At the HSE06+BSE level, Br1 Ca1 Cl1 Cs2 I2 (Immm) shows a refractive index at λ = 589 nm from the Bethe–Salpeter equation of 1.938. According to HSE06+BSE, Al1 Ga3 Mg2 O8 (R3m) has a refractive index at λ = 589 nm from the Bethe–Salpeter equation of 1.933. At the HSE06+BSE level, AlBN2 (R3m) (+2% biaxial strain in the (0001) plane) shows a refractive index at λ = 589 nm from the Bethe–Salpeter equation of 2.296. At the G0W0+BSE level, Au1 S2 Y1 (R-3m) shows a refractive index at λ = 589 nm from the Bethe–Salpeter equation of 2.718. At the G0W0+BSE level, Be1 Cd1 S4 Zn2 (P-42m) (in the unit cell of BeZn2CdSe4) shows a refractive index at λ = 589 nm from the Bethe–Salpeter equation of 2.551. According to HSE06+BSE, shirokshinite (KNaMg2Si4O10F2) (-4.5% [100] uniaxial strain) has a refractive index at λ = 589 nm from the Bethe–Salpeter equation of 1.607. When unstrained BN (zincblende, F-43m) is measured, the refractive index is 2.117 (visible range). According to HSE06+BSE, BN (F-43m) (+1.2% uniaxial strain along [111]) has a refractive index at λ = 589 nm from the Bethe–Salpeter equation of 2.243. According to HSE06+BSE, 2H delafossite AgAlO2 has a refractive index at λ = 589 nm from the Bethe–Salpeter equation of 2.483. According to HSE06+BSE, Al1 K1 Se2 (C2) has a refractive index at λ = 589 nm from the Bethe–Salpeter equation of 2.164. At the HSE06+BSE level, La1 Lu1 O6 Y2 (Pm) (+0.5% [100] uniaxial strain) shows a refractive index at λ = 589 nm from the Bethe–Salpeter equation of 2.147. At the HSE06+BSE level, AlGaN2 (P3m1) (1 + 1 superlattice) shows a refractive index at λ = 589 nm from the Bethe–Salpeter equation of 2.304. According to HSE06+BSE, H1 K1 S1 (P2_1/m) (under biaxial strain of -2.4% in the (001) plane) has a refractive index at λ = 589 nm from the Bethe–Salpeter equation of 1.956. According to HSE06+BSE, Al1 Ga1 Li2 O4 (I-4) has a refractive index at λ = 589 nm from the Bethe–Salpeter equation of 1.826. According to HSE06+BSE, Lu1 O2 S1 Sc1 (P4mm) has a refractive index at λ = 589 nm from the Bethe–Salpeter equation of 2.357. At the HSE06+BSE level, GaAlO3 (P21/m) (on the lattice of ScAlO3) shows a refractive index at λ = 589 nm from the Bethe–Salpeter equation of 1.929. Experimentally, Ag1 Al1 S2 (chalcopyrite, I-42d) at ambient pressure has a refractive index of 2.3. At the HSE06+BSE level, Ag1 Al1 S2 (Pna2_1) (under 6 GPa pressure) shows a refractive index at λ = 589 nm from the Bethe–Salpeter equation of 2.567. At the HSE06+BSE level, Ba1 Mg1 O8 Si2 Zn2 (P-3) shows a refractive index at λ = 589 nm from the Bethe–Salpeter equation of 1.895. When Al2 O3 (corundum, R-3c) is measured, the refractive index is 1.765 (at 589.3 nm, average over directions). According to HSE06+BSE, Al2 O3 (C2/m) has a refractive index at λ = 589 nm from the Bethe–Salpeter equation of 1.807. According to HSE06+BSE, Mg3 O4 Zn1 (Pmmm) (under 12 GPa pressure) has a refractive index at λ = 589 nm from the Bethe–Salpeter equation of 1.878. At the HSE06+BSE level, Ge1 Li2 S4 Sr1 (I-42m) shows a refractive index at λ = 589 nm from the Bethe–Salpeter equation of 2.344. According to HSE06+BSE, Ba1 O4 Sr3 (Pm-3m) (under 6 GPa pressure) has a refractive index at λ = 589 nm from the Bethe–Salpeter equation of 2.021. According to HSE06+BSE, Ca2 O4 Sn1 (Pbam) (under biaxial strain of -3% in the (001) plane) has a refractive index at λ = 589 nm from the Bethe–Salpeter equation of 2.039. According to HSE06+BSE, Ba1 Br3 Cs1 (R-3c) has a refractive index at λ = 589 nm from the Bethe–Salpeter equation of 1.842. At the HSE06+BSE level, Mg4 O5 Zn1 (I4/mmm) shows a refractive index at λ = 589 nm from the Bethe–Salpeter equation of 1.877.